First-principles data

[ωB97M-V/SMD//B3LYP-D4] reaction of HF with H₃O⁺ in water that breaks the Si-O bond of Si(C₂H₅)(CH₃)₂-OSiH₃ (cluster model of a silylated oxide or low-k film), 3 further explicit waters, etchant at 1 mol/L, its parts already together, direct path with no adduct (remark: this method missed its lab check): Gibbs energy of the reactant complex relative to the separated reactants (25 °C) = 28.0 kJ/mol, Gibbs energy of the transition state relative to the separated reactants (Si-F forms, Si-O breaks and 3 H transfers, 25 °C) = 79.4 kJ/mol, Gibbs energy of the product complex relative to the separated reactants (25 °C) = 8.4 kJ/mol
[ωB97M-V/C-PCM//B3LYP-D4] aqueous oxidation of the Si-H bond of SiH2(CH3)-H (a cluster model of hydrogen-rich SiC or SiCO) by H2O2, 3 further explicit waters, etchant at 1 mol/L, one-step oxidation (remark: this method missed its lab check): Gibbs energy of the reactant complex relative to the separated reactants (25 °C) = 33.3 kJ/mol, Gibbs energy of the transition state relative to the separated reactants (Si-O forms, H-O forms, Si-H breaks and O-O breaks, 25 °C) = 146.5 kJ/mol, Gibbs energy of the product complex relative to the separated reactants (25 °C) = -405.7 kJ/mol
[LC-ωPBE-D3(BJ)/SMD//B3LYP-D4] HF₂⁻-mediated Sc–O bond scission in the Sc₂O₃ model cluster Sc(OH)₂(H₂O)-OSc(OH)₂(H₂O) in water, 3 further explicit waters, etchant at 1 mol/L, a path on which the metal first binds the new group (remark: this method missed its lab check; includes the metal's uptake of water; the metal may hold too few waters; forms with a further bridge, which can be much lower, were left out): Gibbs energy of the reactant complex relative to the separated reactants (25 °C) = -69.6 kJ/mol, Gibbs energy of the first transition state relative to the separated reactants (Sc-F forms, 25 °C) = -37.9 kJ/mol, Gibbs energy of the second transition state relative to the separated reactants (Sc-F forms, 25 °C) = -70.8 kJ/mol, Gibbs energy of the third transition state relative to the separated reactants (Sc-O breaks, 25 °C) = -80.7 kJ/mol
[LC-ωPBE-D3(BJ)/SMD//B3LYP-D4] H₃PO₄-promoted Si–O bond cleavage by water in the zirconium silicate cluster SiF₃-OZr(OH)₃ in aqueous solution, 3 further explicit waters, etchant at 1 mol/L, associative path (remark: this method missed its lab check; includes the metal's uptake of water; the metal may hold too few waters; forms with a further bridge, which can be much lower, were left out): Gibbs energy of the reactant complex relative to the separated reactants (25 °C) = -44.8 kJ/mol, Gibbs energy of the first transition state relative to the separated reactants (Si-O forms and 2 H transfers, 25 °C) = -22.3 kJ/mol, Gibbs energy of the first intermediate relative to the separated reactants (adduct, 25 °C) = -49.2 kJ/mol, Gibbs energy of the second transition state relative to the separated reactants (H transfer, 25 °C) = -33.1 kJ/mol, Gibbs energy of the second intermediate relative to the separated reactants (adduct, 25 °C) = -37.0 kJ/mol, Gibbs energy of the third transition state relative to the separated reactants (Si-O breaks, 25 °C) = -5.1 kJ/mol
[ωB97M-V/SMD//B3LYP-D4] the aqueous oxidation of the Si-Ge bond of Si(GeH3)(SiH3)(OH)-GeH3 (a cluster model of SiGe) by H2O2, 3 further explicit waters, etchant at 1 mol/L, multistep oxidation (remark: this method missed its lab check): Gibbs energy of the reactant complex relative to the separated reactants (25 °C) = 19.6 kJ/mol, Gibbs energy of the intermediate relative to the separated reactants (adduct, 25 °C) = 77.6 kJ/mol, Gibbs energy of the second transition state relative to the separated reactants (Ge-O forms, Si-Ge breaks, O-O breaks and 4 H transfers, 25 °C) = 95.3 kJ/mol, Gibbs energy of the product complex relative to the separated reactants (25 °C) = -429.2 kJ/mol
[LC-ωPBE-D3(BJ)/SMD//B3LYP-D4] Si–O bond-breaking reaction of HF with the gallium silicate cluster SiF₃-OGa(OH)₂(H₂O) in water, 3 further explicit waters, etchant at 1 mol/L, associative path (remark: this method missed its lab check; includes the metal's uptake of water; the metal may hold too few waters; forms with a further bridge, which can be much lower, were left out): Gibbs energy of the reactant complex relative to the separated reactants (25 °C) = -11.3 kJ/mol, Gibbs energy of the first transition state relative to the separated reactants (Si-F forms, 25 °C) = 11.2 kJ/mol, Gibbs energy of the first intermediate relative to the separated reactants (adduct, 25 °C) = -18.3 kJ/mol, Gibbs energy of the second transition state relative to the separated reactants (H transfer, 25 °C) = -15.3 kJ/mol, Gibbs energy of the second intermediate relative to the separated reactants (adduct, 25 °C) = -17.0 kJ/mol, Gibbs energy of the third transition state relative to the separated reactants (Si-O forms, 25 °C) = 4.5 kJ/mol
[r2SCAN-D4/SMD//B3LYP-D4] wet-chemical scission of the titanium silicate model compound TiF₃–OSi(OH)₃ at its Ti–O bond by aqueous H₂O₂ along a pathway that conserves the O–O bond, 3 further explicit waters, etchant at 1 mol/L, a path on which the metal first binds the new group (remark: this method missed its lab check; includes the metal's uptake of water; the metal may hold too few waters; forms with a further bridge, which can be much lower, were left out): Gibbs energy of the reactant complex relative to the separated reactants (25 °C) = -40.3 kJ/mol, Gibbs energy of the first transition state relative to the separated reactants (Ti-O forms, 25 °C) = -12.2 kJ/mol, Gibbs energy of the first intermediate relative to the separated reactants (with the bond whole and a new group other than water on the metal, 25 °C) = -40.3 kJ/mol, Gibbs energy of the second intermediate relative to the separated reactants (with the bond whole and a new group other than water on the metal, 25 °C) = -22.4 kJ/mol, Gibbs energy of the third intermediate relative to the separated reactants (with the bond whole and a new group other than water on the metal, 25 °C) = -47.0 kJ/mol, Gibbs energy of the fourth intermediate relative to the separated reactants (with the bond whole and a new group other than water on the metal, 25 °C) = -36.7 kJ/mol
[LC-ωPBE-D3(BJ)/SMD//B3LYP-D4] aqueous cleavage of the Si-Sb bond of SiF3-SbH2 (a cluster model of antimony-doped silicon) by F⁻, 3 further explicit waters, etchant at 1 mol/L, associative path (remark: this method missed its lab check): Gibbs energy of the reactant complex relative to the separated reactants (25 °C) = 35.1 kJ/mol, Gibbs energy of the first intermediate relative to the separated reactants (adduct, 25 °C) = -13.0 kJ/mol, Gibbs energy of the second transition state relative to the separated reactants (Si-O forms, 25 °C) = 11.0 kJ/mol, Gibbs energy of the second intermediate relative to the separated reactants (adduct, 25 °C) = -0.1 kJ/mol, Gibbs energy of the third transition state relative to the separated reactants (Si-Sb breaks, 25 °C) = 25.4 kJ/mol, Gibbs energy of the third intermediate relative to the separated reactants (with the bond broken and a new group on the center, 25 °C) = 3.6 kJ/mol
[r2SCAN-D4/SMD//B3LYP-D4] Si-H cleavage by OH⁻(aq) in Si(SiH₃)₃-H (cluster model for Si), 1 further explicit water, etchant at 1 mol/L, associative path (remark: this method missed its lab check; with so few waters the separated reactants lie too high, so the etchant seems too reactive): Gibbs energy of the reactant complex relative to the separated reactants (25 °C) = 26.9 kJ/mol, Gibbs energy of the first transition state relative to the separated reactants (Si-O forms, 25 °C) = 33.8 kJ/mol, Gibbs energy of the intermediate relative to the separated reactants (adduct, 25 °C) = 10.5 kJ/mol, Gibbs energy of the second transition state relative to the separated reactants (Si-H breaks and H transfer, 25 °C) = 47.5 kJ/mol, Gibbs energy of the product complex relative to the separated reactants (25 °C) = -66.8 kJ/mol
[r2SCAN-D4/SMD//B3LYP-D4] aqueous SnF₃-OSn(OH)₃ + HF reaction (Sn–O cleavage, SnO₂ cluster model), 3 further explicit waters, etchant at 1 mol/L, a path on which the metal first binds the new group (remark: this method missed its lab check; includes the metal's uptake of water; the metal may hold too few waters; forms with a further bridge, which can be much lower, were left out): Gibbs energy of the reactant complex relative to the separated reactants (25 °C) = -147.9 kJ/mol, Gibbs energy of the first transition state relative to the separated reactants (Sn-F forms and H transfer, 25 °C) = -109.4 kJ/mol, Gibbs energy of the intermediate relative to the separated reactants (with the bond whole and a new group other than water on the metal, 25 °C) = -189.5 kJ/mol, Gibbs energy of the second transition state relative to the separated reactants (Sn-O breaks, 25 °C) = -118.8 kJ/mol, Gibbs energy of the product complex relative to the separated reactants (25 °C) = -159.5 kJ/mol
[DLPNO-CCSD(T)/CBS//B3LYP-D4 plus ωB97M-V/SMD solvation] Si–Si bond breaking in SiH₃–SiH₃ by the F⁻ ion in aqueous medium, a molecular cluster model of silicon, 2 further explicit waters, etchant at 1 mol/L, associative path (remark: this method missed its lab check): Gibbs energy of the reactant complex relative to the separated reactants (25 °C) = 31.5 kJ/mol, Gibbs energy of the first transition state relative to the separated reactants (Si-F forms, 25 °C) = 49.0 kJ/mol, Gibbs energy of the first intermediate relative to the separated reactants (adduct, 25 °C) = 43.9 kJ/mol, Gibbs energy of the second intermediate relative to the separated reactants (with the bond broken and a new group on the center, 25 °C) = 75.1 kJ/mol, Gibbs energy of the third intermediate relative to the separated reactants (with the bond broken and a new group on the center, 25 °C) = 73.7 kJ/mol, Gibbs energy of the fourth transition state relative to the separated reactants (H transfer, 25 °C) = 74.0 kJ/mol
[LC-ωPBE-D3(BJ)/SMD//B3LYP-D4] HF-induced B–O bond rupture in aqueous solution for the borosilicate glass model B(OH)₂-OSi(OH)₃, 6 further explicit waters, etchant at 1 mol/L, associative path (remark: this method missed its lab check): Gibbs energy of the reactant complex relative to the separated reactants (25 °C) = 12.3 kJ/mol, Gibbs energy of the first transition state relative to the separated reactants (B-F forms and H transfer, 25 °C) = 48.9 kJ/mol, Gibbs energy of the first intermediate relative to the separated reactants (adduct, 25 °C) = 16.0 kJ/mol, Gibbs energy of the second transition state relative to the separated reactants (H transfer, 25 °C) = 31.2 kJ/mol, Gibbs energy of the second intermediate relative to the separated reactants (adduct, 25 °C) = 31.1 kJ/mol, Gibbs energy of the third transition state relative to the separated reactants (B-O breaks, 25 °C) = 43.1 kJ/mol
[r2SCAN-D4/SMD//B3LYP-D4] aqueous Zr(OH)₃-OZr(OH)₃ + H₃PO₄ reaction (Zr–O cleavage, ZrO₂ cluster model), 1 further explicit water, etchant at 1 mol/L, a path on which the metal first binds the new group (remark: this method missed its lab check; includes the metal's uptake of water; the metal may hold too few waters; forms with a further bridge, which can be much lower, were left out): Gibbs energy of the reactant complex relative to the separated reactants (25 °C) = -47.0 kJ/mol, Gibbs energy of the first intermediate relative to the separated reactants (with the bond whole and a new group other than water on the metal, 25 °C) = -88.2 kJ/mol, Gibbs energy of the second transition state relative to the separated reactants (H transfer, 25 °C) = -70.9 kJ/mol, Gibbs energy of the second intermediate relative to the separated reactants (with the bond whole and a new group other than water on the metal, 25 °C) = -86.1 kJ/mol, Gibbs energy of the third transition state relative to the separated reactants (Zr-O forms, 25 °C) = -68.0 kJ/mol, Gibbs energy of the third intermediate relative to the separated reactants (with the bond whole and a new group other than water on the metal, 25 °C) = -104.2 kJ/mol
[LC-ωPBE-D3(BJ)/SMD//B3LYP-D4] OH⁻-mediated Al–N bond scission in the AlN model cluster Al(OH)F(H₂O)-NHAl(OH)₂(H₂O) in water, 3 further explicit waters, etchant at 1 mol/L, hydrolysis (remark: this method missed its lab check; includes the metal's uptake of water; the metal may hold too few waters; forms with a further bridge, which can be much lower, were left out): Gibbs energy of the reactant complex relative to the separated reactants (25 °C) = -52.3 kJ/mol, Gibbs energy of the transition state relative to the separated reactants (Al-N breaks, 25 °C) = -1.9 kJ/mol, Gibbs energy of the product complex relative to the separated reactants (25 °C) = -89.1 kJ/mol
[ωB97M-V/C-PCM//B3LYP-D4] aqueous Si(OH)F₂-OSiH₃ + H₃PO₄ reaction (Si–O cleavage, SiO₂ cluster model), 4 further explicit waters, etchant at 1 mol/L, associative path (remark: this method missed its lab check): Gibbs energy of the reactant complex relative to the separated reactants (25 °C) = 16.7 kJ/mol, Gibbs energy of the first transition state relative to the separated reactants (Si-O forms, 25 °C) = 32.3 kJ/mol, Gibbs energy of the first intermediate relative to the separated reactants (adduct, 25 °C) = 15.4 kJ/mol, Gibbs energy of the second intermediate relative to the separated reactants (adduct, 25 °C) = 43.1 kJ/mol, Gibbs energy of the third transition state relative to the separated reactants (Si-O breaks, 25 °C) = 49.6 kJ/mol, Gibbs energy of the product complex relative to the separated reactants (25 °C) = 46.9 kJ/mol
[PBE0-D3(BJ)/SMD//B3LYP-D4] the aqueous cleavage of the In-O bond of In(OH)2(H2O)-OIn(OH)2(H2O) (a cluster model of In2O3) by OH⁻, 3 further explicit waters, etchant at 1 mol/L, hydrolysis (remark: this method missed its lab check; includes the metal's uptake of water; the metal may hold too few waters; forms with a further bridge, which can be much lower, were left out): Gibbs energy of the reactant complex relative to the separated reactants (25 °C) = -47.9 kJ/mol, Gibbs energy of the product complex relative to the separated reactants (25 °C) = -35.2 kJ/mol
[ωB97M-V/SMD//B3LYP-D4] OH⁻-mediated W–O bond scission in the WO₃ model cluster WO₂(OH)-OWO₂OH in water, 1 further explicit water, etchant at 1 mol/L, hydrolysis (remark: this method missed its lab check; includes the metal's uptake of water; the metal may hold too few waters; with so few waters the separated reactants lie too high, so the etchant seems too reactive; forms with a further bridge, which can be much lower, were left out): Gibbs energy of the reactant complex relative to the separated reactants (25 °C) = -130.7 kJ/mol
[PBE0-D3(BJ)/SMD//B3LYP-D4] aqueous oxidation of the Si-Si bond of SiF3-SiH2BH3⁻ (a cluster model of boron-doped silicon) by H2O2, 3 further explicit waters, etchant at 1 mol/L, multistep oxidation (remark: this method missed its lab check): Gibbs energy of the reactant complex relative to the separated reactants (25 °C) = 28.6 kJ/mol, Gibbs energy of the intermediate relative to the separated reactants (adduct, 25 °C) = 57.2 kJ/mol, Gibbs energy of the second transition state relative to the separated reactants (Si-O forms, Si-Si breaks, O-O breaks and H transfer, 25 °C) = 74.1 kJ/mol, Gibbs energy of the product complex relative to the separated reactants (25 °C) = -474.9 kJ/mol
[PBE0-D3(BJ)/SMD//B3LYP-D4] HCl-assisted H₂O₂ oxidation of the Si-Si bond of the Si model cluster SiH(SiH₃)F-SiH₃ in aqueous solution, 3 further explicit waters, etchant at 1 mol/L, its parts already together, multistep oxidation (remark: this method missed its lab check): Gibbs energy of the reactant complex relative to the separated reactants (25 °C) = 11.5 kJ/mol, Gibbs energy of the intermediate relative to the separated reactants (adduct, 25 °C) = 64.5 kJ/mol, Gibbs energy of the second transition state relative to the separated reactants (2 Si-O bonds form, Si-Si breaks, O-O breaks and H transfer, 25 °C) = 89.6 kJ/mol, Gibbs energy of the product complex relative to the separated reactants (25 °C) = -485.6 kJ/mol
[LC-ωPBE-D3(BJ)/SMD//B3LYP-D4] Si(OSiH₃)₂(OH)–OH + H2O (aqueous Si–O cleavage assisted by H₃PO₄, SiO₂ cluster model), 3 further explicit waters, etchant at 1 mol/L, associative path (remark: this method missed its lab check): Gibbs energy of the reactant complex relative to the separated reactants (25 °C) = 9.7 kJ/mol, Gibbs energy of the first transition state relative to the separated reactants (Si-O forms, 25 °C) = 71.2 kJ/mol, Gibbs energy of the intermediate relative to the separated reactants (adduct, 25 °C) = 68.5 kJ/mol, Gibbs energy of the second transition state relative to the separated reactants (Si-O breaks and 2 H transfers, 25 °C) = 74.8 kJ/mol, Gibbs energy of the product complex relative to the separated reactants (25 °C) = 25.9 kJ/mol
[PBE0-D3(BJ)/SMD//B3LYP-D4] Si-Sn bond oxidation in SiGeSn (modeled as a SiH₃-SnH₃ cluster) by peracetic acid (PAA) in aqueous solution, 3 further explicit waters, etchant at 1 mol/L, multistep oxidation (remark: this method missed its lab check): Gibbs energy of the reactant complex relative to the separated reactants (25 °C) = 24.1 kJ/mol, Gibbs energy of the intermediate relative to the separated reactants (adduct, 25 °C) = 80.5 kJ/mol, Gibbs energy of the second transition state relative to the separated reactants (Sn-O forms, Si-Sn breaks, O-O breaks and H transfer, 25 °C) = 95.1 kJ/mol, Gibbs energy of the product complex relative to the separated reactants (25 °C) = -385.5 kJ/mol
[r2SCAN-D4/SMD//B3LYP-D4] the aqueous cleavage of the Si-O bond of SiF3-OSi(CH3)3 (a cluster model of a silylated oxide or low-k film) by water, 3 further explicit waters, in pure water, associative path (remark: this method missed its lab check): Gibbs energy of the reactant complex relative to the separated reactants (25 °C) = 26.2 kJ/mol, Gibbs energy of the first intermediate relative to the separated reactants (adduct, 25 °C) = 18.3 kJ/mol, Gibbs energy of the second intermediate relative to the separated reactants (adduct, 25 °C) = 14.6 kJ/mol, Gibbs energy of the third intermediate relative to the separated reactants (adduct, 25 °C) = 22.4 kJ/mol, Gibbs energy of the fourth transition state relative to the separated reactants (Si-O breaks, 25 °C) = 38.5 kJ/mol
[PBE0-D3(BJ)/SMD//B3LYP-D4] HF₂⁻-mediated In–O bond scission in the In₂O₃ model cluster In(OH)₂(H₂O)-OIn(OH)₂(H₂O) in water, 3 further explicit waters, etchant at 1 mol/L, a path on which the metal first binds the new group (remark: this method missed its lab check; includes the metal's uptake of water; the metal may hold too few waters; forms with a further bridge, which can be much lower, were left out): Gibbs energy of the reactant complex relative to the separated reactants (25 °C) = -48.2 kJ/mol, Gibbs energy of the first transition state relative to the separated reactants (In-F forms and In-O breaks, 25 °C) = -11.4 kJ/mol, Gibbs energy of the first intermediate relative to the separated reactants (with the bond whole and a new group other than water on the metal, 25 °C) = -64.1 kJ/mol
[LC-ωPBE-D3(BJ)/SMD//B3LYP-D4] the aqueous cleavage of the Si-O bond of Si(OH)2F-OSi(OH)3 (a cluster model of SiO2) by H3PO4, 2 further explicit waters, etchant at 1 mol/L, associative path (remark: this method missed its lab check): Gibbs energy of the reactant complex relative to the separated reactants (25 °C) = -2.9 kJ/mol, Gibbs energy of the first transition state relative to the separated reactants (Si-O forms, 25 °C) = 29.8 kJ/mol, Gibbs energy of the intermediate relative to the separated reactants (adduct, 25 °C) = 22.0 kJ/mol, Gibbs energy of the second transition state relative to the separated reactants (Si-O breaks and H transfer, 25 °C) = 44.7 kJ/mol, Gibbs energy of the product complex relative to the separated reactants (25 °C) = 19.1 kJ/mol